Computed values

At the r2SCAN meta-GGA level, the point defect Vac_O (q = 0) in α-cristobalite germania (24-atom cell) shows an average nearest-neighbor outward relaxation at the defect site of -0.283 Å and a largest atomic shift in the host crystal of 0.379 Å. At the rVV10 level, the point defect La_Ti in titanium trisulfide in P2_1/m (1 in 8) shows a ΔE_sub of -0.30 eV. At the HSE06 hybrid DFT level, O substituting for N (next to 3 W and 3 Y) in YWN2 in Pnma (1 in 16) shows a ΔE_sub of -1.77 eV. According to r2SCAN meta-GGA, the point defect W_Cu in chalcopyrite-type CuPN2 (1 in 8) (remark: doubtful) has a total magnetic moment per cell of 0.000 Bohr magnetons and a maximum local spin moment of 0.000 Bohr magnetons. At the EAM (force field) level, a (110)-oriented surface of Pt5Au in P4/mmm (9.9 Å film) shows an E_surf of 1.39 J/m2. According to DFT (PBEsol), Fe11Si in Cmmm has a lowest optical phonon frequency at Γ (imaginary shown as negative) of 142.4 cm⁻¹. According to DFT-LDA, the point defect Sb_As (next to 1 As and 3 Re) in Re3As7 in Im-3m (1 in 28) (remark: doubtful: it includes the strain energy of another functional's geometry) has a ΔE_sub of 0.55 eV. According to SevenNet-l3i5 (machine-learned potential), CsSmS2 in P6_3/mmc has a ΔEf of -1.83 eV per atom. At the vdW-DF2 level, a (100)-oriented surface of Co4Ni in C2/m (7.1 Å film) shows a DOS within ~0.2 eV of EF of 1.099 states/eV per atom, a spin polarization near the Fermi level of -73.76 % and a maximum local spin moment of 1.840 Bohr magnetons. According to r2SCAN meta-GGA, Na5RuO4 in C2/m (remark: doubtful) has an electron band mass of 4.15 m_e. According to r2SCAN meta-GGA, Mg substituting for Ti in baddeleyite-type TiO2 in P21/c (1 in 8) (remark: doubtful) has a ΔE_sub of 6.38 eV. At the r2SCAN+rVV10 level, a sheet of ZrSSe in P2/m (1 layer) shows a conduction band minimum below the vacuum level of 5.31 eV.